Relaxed structures from a DFT study of the reaction H2* → 2 H* on Al-terminated θ-CuAl2(001) precovered with 4.8 N(CH3)2 per nm²

They can include metastable forms and reference structures, such as a clean host or a free molecule. Learned potentials proposed many of the starting structures, and made any amorphous part.

A slab (Al64C14Cu24H42N7), relaxed in rev-vdW-DF2 with the first 48 atoms held:
151
Lattice="12.0884 0 0 0 12.0884 0 0 0 25" pbc="T T F"
Al 3.979 0.957 6
Al 10.023 0.957 6
Al 0.957 2.065 6
Al 7.001 2.065 6
Al 5.088 3.979 6
Al 11.132 3.979 6
Al 2.065 5.088 6
Al 8.11 5.088 6
Al 3.979 7.001 6
Al 10.023 7.001 6
Al 0.957 8.11 6
Al 7.001 8.11 6
Al 5.088 10.023 6
Al 11.132 10.023 6
Al 2.065 11.132 6
Al 8.11 11.132 6
Cu 0 0 7.218
Cu 6.044 0 7.218
Cu 3.022 3.022 7.218
Cu 9.066 3.022 7.218
Cu 0 6.044 7.218
Cu 6.044 6.044 7.218
Cu 3.022 9.066 7.218
Cu 9.066 9.066 7.218
Al 2.065 0.957 8.435
Al 8.11 0.957 8.435
Al 5.088 2.065 8.435
Al 11.132 2.065 8.435
Al 0.957 3.979 8.435
Al 7.001 3.979 8.435
Al 3.979 5.088 8.435
Al 10.023 5.088 8.435
Al 2.065 7.001 8.435
Al 8.11 7.001 8.435
Al 5.088 8.11 8.435
Al 11.132 8.11 8.435
Al 0.957 10.023 8.435
Al 7.001 10.023 8.435
Al 3.979 11.132 8.435
Al 10.023 11.132 8.435
Cu 0 0 9.653
Cu 6.044 0 9.653
Cu 3.022 3.022 9.653
Cu 9.066 3.022 9.653
Cu 0 6.044 9.653
Cu 6.044 6.044 9.653
Cu 3.022 9.066 9.653
Cu 9.066 9.066 9.653
Al 3.958 0.899 10.683
Al 10.037 0.935 10.719
Al 2.042 5.095 10.679
Al 3.9 6.991 10.717
Al 9.989 7.003 10.734
Al 2.046 11.111 10.713
Al 5.106 3.922 10.825
Al 0.935 8.13 10.822
Al 6.959 8.107 10.776
Al 8.16 11.136 10.792
Al 0.935 2.085 10.872
Al 7.026 2.094 10.873
Al 11.103 4.031 10.887
Al 8.034 5.081 10.862
Al 11.086 10.028 10.876
Al 5.04 10.079 10.863
Cu 3.02 2.948 12.107
Cu 5.913 6.021 12.063
Cu 9.059 9.011 12.144
Cu 3.005 9.111 12.148
Cu 6.187 0.003 12.181
Cu 12.008 0.04 12.215
Cu 0.006 6.125 12.174
Cu 8.961 3.141 12.327
Al 3.694 5.277 12.829
Al 2.402 0.569 12.867
Al 8.503 0.763 12.93
Al 9.796 5.454 12.921
Al 6.914 9.851 12.923
Al 0.893 9.97 12.924
Al 5.153 2.072 12.97
Al 11.223 2.266 12.967
Al 5.01 8.114 12.997
Al 1.178 4.237 13.139
Al 7.746 7.098 13.396
Al 11.076 8.034 13.35
Al 1.911 7.263 13.521
Al 6.983 4.461 13.615
Al 10.338 10.552 13.623
Al 4.38 11.059 13.704
N 0.15 3.2 14.522
N 5.874 3.051 14.589
N 9.218 11.893 14.596
H 1.76 1.838 14.772
H 7.599 1.867 14.895
H 10.88 1.052 14.976
H 4.135 4.258 14.978
H 11.064 4.926 14.951
H 7.921 10.244 15.001
N 7.202 5.931 15.064
H 5.141 6.505 15.093
N 10.707 9.126 15.082
C 6.7 2.176 15.446
C 1.019 2.373 15.385
C 11.318 3.953 15.406
N 2.065 7.25 15.375
H 8.767 8.292 15.352
H 0.593 9.854 15.448
C 8.153 11.247 15.398
H 7.219 11.818 15.394
C 10.019 0.636 15.516
C 4.739 3.47 15.452
H 1.439 5.257 15.534
H 3.026 9.117 15.543
H 10.381 3.403 15.589
N 4.471 11.094 15.57
H 2.8 0.277 15.7
H 4.074 2.613 15.656
H 9.175 5.441 15.654
H 6.126 1.284 15.754
C 6.005 6.43 15.772
H 9.429 1.462 15.949
C 9.672 8.522 15.936
H 5.987 9.664 15.876
H 0.449 1.629 15.967
C 11.823 9.437 15.996
H 1.572 3.012 16.097
C 8.19 5.603 16.107
C 1.784 6.086 16.171
H 6.199 7.431 16.2
C 2.765 8.24 16.154
H 10.413 0.025 16.348
H 7.026 2.712 16.356
H 5.111 3.847 16.418
H 11.796 4.161 16.377
H 10.056 7.585 16.374
H 8.481 11.111 16.44
C 3.494 11.82 16.356
H 0.076 8.528 16.519
C 5.325 10.329 16.451
H 5.723 5.768 16.609
H 3.706 7.825 16.575
H 7.897 4.691 16.66
H 2.687 5.729 16.719
H 8.271 6.417 16.848
H 9.386 9.182 16.775
H 11.505 10.175 16.757
H 0.999 6.267 16.942
H 3.973 0.467 17.041
H 2.174 8.592 17.029
H 2.889 11.141 16.997
H 4.737 9.693 17.145
H 5.954 10.982 17.097
